Computed values

At the r2SCAN level, CdI6Pb2 (P-31m) shows a r2SCAN-calculated ε_inf of 5.34.
According to r2SCAN, S2Si (C2) has a r2SCAN-calculated ε_inf of 3.16.
At the r2SCAN level, HfIN (P4/nmm) shows a r2SCAN-calculated ε_inf of 6.35.
According to r2SCAN, Li2MgO2 (P-3m1) has a r2SCAN-calculated ε_inf of 2.88.